DFT results

## fluorinated (111) surface of cubic bixbyite In2O3, 3.4 F atoms/nm², reaction In* + F* + Ga(NMe2)3(g) → In(NMe2)* + GaF(NMe2)2(g) at a top In atom (originally bonded to 3 O and 3 F), 1.78 nm² surface cell
ωB97M-V//r2SCAN+rVV10 results
remark: not checked against measurements
ligand-uptake reaction energy: 0.05 eV

## 5-fold site of α-AlF3(01-12), reaction Al* + F* + HNMe2(g) → Al(NMe2)* + HF(g) at a top Al atom (originally bonded to 5 F), 1.92 nm² surface cell
ωB97M-V//r2SCAN+rVV10 results
remark: not checked against measurements; a state may be metastable
ligand-uptake reaction energy: 1.13 eV

## (110)-oriented ZnF2 surface, reaction Zn(CH3)* + F* + CH4(g) → Zn(CH3)2* + HF(g) at a top Zn atom (originally bonded to 5 F), 1.65 nm² surface cell
r2SCAN+rVV10 results
remark: not checked against measurements; a state may be metastable
ligand-uptake reaction energy: 2.95 eV

## adsorbate-free m-ZrO2(-111), reaction Zr(HCOO)2* + HCOOH(g) → Zr(HCOO)3* + H* (on O) at a top Zr atom (originally bonded to 6 O), 1.33 nm² surface cell
HSE06-D3(BJ)//r2SCAN+rVV10 results
remark: not checked against measurements; a state may be metastable
ligand-uptake reaction energy: -1.67 eV

## F-covered amorphous HfO2 (6.7 F atoms/nm²), reaction Hf(hfac)2* + F* + Hhfac(g) → Hf(hfac)3* + HF(g) at a top Hf atom (originally bonded to 5 F and 1 O), 1.19 nm² surface cell
rev-vdW-DF2//r2SCAN+rVV10 results
remark: not checked against measurements; a state may be metastable; crowded by its periodic images; one patch of a glass that a learned potential made; the surface is metastable, as it has a lower form
ligand-uptake reaction energy: 0.10 eV

## amorphous Al2O3 with 7.2 F per nm², reaction Al(acac)* + F* + Sn(acac)2(g) → Al(acac)2* + SnF(acac)(g) at a top Al atom (originally bonded to 2 O and 2 F), 1.11 nm² cell
rev-vdW-DF2//r2SCAN+rVV10 results
remark: not checked against measurements; crowded by its periodic images; one patch of a glass that a learned potential made; the surface is metastable, as it has a lower form
ligand-uptake reaction energy: -0.09 eV

## GaF3(01-12) plus one GaF3 unit, reaction Ga* + F* + Hhfac(g) → Ga(hfac)* + HF(g) at the added Ga atom (originally bonded to 6 F), 2.01 nm² surface cell
HSE06-D3(BJ)//r2SCAN+rVV10 results
remark: not checked against measurements
ligand-uptake reaction energy: -0.49 eV

## HfF4(100) plus one HfF4 unit, reaction Hf(PMe3)* + PMe3(g) → Hf(PMe3)2* at the added Hf atom (originally bonded to 6 F), 1.52 nm² surface cell
HSE06-D3(BJ)//r2SCAN+rVV10 results
remark: not checked against measurements; a state may be metastable
ligand-uptake reaction energy: -1.28 eV

## fluorinated β-Ga2O3(010), with 11.6 F per nm², reaction Ga(tfac)* + F* + Htfac(g) → Ga(tfac)2* + HF(g) (tfac = trifluoroacetylacetonate) at a top Ga atom (originally bonded to 3 F and 2 O), 1.37 nm² cell
rev-vdW-DF2//r2SCAN+rVV10 results
remark: not checked against measurements; a state may be metastable; the surface is metastable, as it has a lower form
ligand-uptake reaction energy: 0.39 eV

## amorphous HfOF2, reaction Hf* + F* + Al(CH3)3(g) → Hf(CH3)* + AlF(CH3)2(g) at a top Hf atom (originally bonded to 6 F), 1.39 nm² surface cell
HSE06-D3(BJ)//r2SCAN+rVV10 results
remark: not checked against measurements; one site of one small amorphous model
ligand-uptake reaction energy: 0.22 eV

## (110)-oriented MgF2 surface, reaction Mg(acac)* + F* + Hacac(g) → Mg(acac)2* + HF(g) at a top Mg atom (originally bonded to 5 F), 1.58 nm² surface cell
r2SCAN+rVV10 results
remark: not checked against measurements; a state may be metastable
ligand-uptake reaction energy: 0.22 eV

## fluorinated rutile SnO2(110) slab with 9.3 surface F per nm², reaction Sn* + F* + Al(CH3)3(g) → Sn(CH3)* + AlF(CH3)2(g) at a top Sn atom (originally bonded to 5 O and 1 F), 1.29 nm² surface cell
rev-vdW-DF2//r2SCAN+rVV10 results
remark: not checked against measurements; a state may be metastable; sensitive to the slab's thickness
ligand-uptake reaction energy: -1.72 eV

## β-Si3N4(0001) with 6.0 F and 6.0 NH per nm², reaction Si* + F* + CH4(g) → Si(CH3)* + HF(g) at a top Si atom (originally bonded to 3 N and 1 F), 1.50 nm² cell
ωB97M-V//r2SCAN+rVV10 results
remark: not checked against measurements
ligand-uptake reaction energy: 1.69 eV

## clean Y2O3(111) surface of the bixbyite phase, reaction Y* + Htfac(g) → Y(tfac)* + H* (on O) (tfac = trifluoroacetylacetonate) at a top Y atom (originally bonded to 5 O), 1.94 nm² surface cell
r2SCAN+rVV10 results
remark: not checked against measurements; a state may be metastable
ligand-uptake reaction energy: -3.46 eV

## amorphous ZrF4, reaction Zr* + F* + Sn(acac)2(g) → Zr(acac)* + SnF(acac)(g) at a top Zr atom (originally bonded to 6 F), 1.39 nm² cell
rev-vdW-DF2//r2SCAN+rVV10 results
remark: not checked against measurements; one site of one small amorphous model
ligand-uptake reaction energy: -0.77 eV

## (10-14)-oriented MnCl2 surface, reaction Mn(NH3)* + NH3(g) → Mn(NH3)2* at a top Mn atom (originally bonded to 5 Cl), 1.58 nm² surface cell
r2SCAN+rVV10 results
remark: not checked against measurements
ligand-uptake reaction energy: -0.76 eV

## (10-14)-oriented CoCl2 surface, reaction Co(Me2amd)* + Cl* + H(Me2amd)(g) → Co(Me2amd)2* + HCl(g) (Me2amd = N,N'-dimethylacetamidinate) at a top Co atom (originally bonded to 5 Cl), 1.49 nm² surface cell
RPBE//r2SCAN+rVV10 results
remark: not checked against measurements; another spin state is close in energy; its electronic state is in doubt
ligand-uptake reaction energy: 1.30 eV

## (10-14)-oriented MgCl2 surface, reaction MgBr* + Cl* + HBr(g) → MgBr2* + HCl(g) at a top Mg atom (originally bonded to 5 Cl), 1.56 nm² surface cell
ωB97M-V//r2SCAN+rVV10 results
remark: not checked against measurements
ligand-uptake reaction energy: -0.02 eV

## amorphous HfF4, reaction Hf(C2H5)* + F* + Zn(C2H5)2(g) → Hf(C2H5)2* + ZnF(C2H5)(g) at a top Hf atom (originally bonded to 6 F), 1.39 nm² surface cell
ωB97M-V//r2SCAN+rVV10 results
remark: not checked against measurements; one site of one small amorphous model
ligand-uptake reaction energy: 1.05 eV

## (010)-oriented YF3 surface, reaction Y* + PMe3(g) → Y(PMe3)* at a top Y atom (originally bonded to 8 F), 1.66 nm² surface cell
ωB97M-V//r2SCAN+rVV10 results
remark: not checked against measurements
ligand-uptake reaction energy: -1.04 eV

## (10-14)-oriented NiCl2 surface, reaction Ni(OiPr)* + Cl* + iPrOH(g) → Ni(OiPr)2* + HCl(g) at a top Ni atom (originally bonded to 5 Cl), 1.44 nm² surface cell
ωB97M-V//r2SCAN+rVV10 results
remark: not checked against measurements
ligand-uptake reaction energy: 0.63 eV

## Ru(0001) with an adatom, reaction RuCl2(CO)* + CO(g) → RuCl2(CO)2* at the added Ru atom (originally bonded to 3 Ru), 1.57 nm² cell
r2SCAN+rVV10 results
remark: not checked against measurements; a state may be metastable; its electronic state is in doubt
ligand-uptake reaction energy: -2.31 eV

## ScF3(100) at its fivefold site, reaction Sc* + F* + Hacac(g) → Sc(acac)* + HF(g) at a top Sc atom (originally bonded to 5 F), 1.62 nm² cell
HSE06-D3(BJ)//r2SCAN+rVV10 results
remark: not checked against measurements
ligand-uptake reaction energy: -0.93 eV

## fluorinated wurtzite ZnO(10-10), with 11.9 F per nm², reaction Zn* + F* + Sn(acac)2(g) → Zn(acac)* + SnF(acac)(g) at a top Zn atom (originally bonded to 4 F and 1 O), 1.34 nm² cell
rev-vdW-DF2//r2SCAN+rVV10 results
remark: not checked against measurements; the surface is metastable, as it has a lower form
ligand-uptake reaction energy: -0.75 eV